* Li2MgS2 (P-3m1), temperature: 300, bands: hse06, carriers: holes, doping: 19: perturbation theory (r2SCAN) electronic relative permittivity εel provided to AMSET 4.2
* CuAlSeS (I212121, #24), temperature: 300, bands: hse06, carriers: holes, doping: 19: perturbation theory (r2SCAN) electronic relative permittivity εel provided to AMSET 6.5
* pre-perovskite lead(II) titanate, temperature: 300, bands: hse06, carriers: holes, doping: 19: perturbation theory (r2SCAN) electronic relative permittivity εel provided to AMSET 5.4
* bromellite (beryllium monoxide), temperature: 300, bands: hse06, carriers: holes, doping: 19: perturbation theory (r2SCAN) electronic relative permittivity εel provided to AMSET 2.9
* InTiSbO6 (P42nm), temperature: 300, bands: hse06, carriers: holes, doping: 19: perturbation theory (r2SCAN) electronic relative permittivity εel provided to AMSET 4.9
* beryllium telluride (P4/nmm, #129), temperature: 300, bands: hse06, carriers: holes, doping: 19: perturbation theory (r2SCAN) electronic relative permittivity εel provided to AMSET 6.3
* MgZn5O6 (Cm, #8), temperature: 300, bands: hse06, carriers: electrons, doping: 19: perturbation theory (r2SCAN) electronic relative permittivity εel provided to AMSET 4.1
* tetragonal silver monoiodide (P4/nmm, #129): perturbation theory (r2SCAN) electronic relative permittivity εel provided to AMSET 5.1
* zinc gallium oxide spinel, temperature: 300, bands: hse06, carriers: holes, doping: 19: perturbation theory (r2SCAN) electronic relative permittivity εel provided to AMSET 3.8
* KNa2Cu3P2 (R-3m, #166), temperature: 300, carriers: electrons, doping: 19: DFT-r2SCAN electronic relative permittivity εel provided to AMSET 10.0, static relative permittivity supplied to AMSET 14.2, effective polar optical phonon energy ħω_po 24 meV, longitudinal elastic constant supplied to AMSET 71 GPa
* LiSrP (P63/mmc, #194), temperature: 600, bands: hse06, carriers: electrons, doping: 19: perturbation theory (r2SCAN) electronic relative permittivity εel provided to AMSET 7.0
* ordered GeTe0.5Se0.5 (R3m, #160), temperature: 600, bands: hse06, carriers: holes, doping: 19: perturbation theory (r2SCAN) electronic relative permittivity εel provided to AMSET 18.8